compound	space group	theory	cell volume per atom [Å3/atom]
Sc2OsZn	#225	r2SCAN+rVV10	17.0
SrRuS2	#166	DFT-r2SCAN	18.9
LiMgInF6	#149	DFT-r2SCAN	11.2
SrSmAl4	#216	DFT-r2SCAN	21.9
HgTi(AsO4)2	#12	r2SCAN+rVV10	13.9
YBi3(AsO4)4	#1	DFT-r2SCAN	13.2
LiSn2N3	Cmc21	DFT-r2SCAN	14.1
Zr2Be2I	#187	DFT-PBE	18.1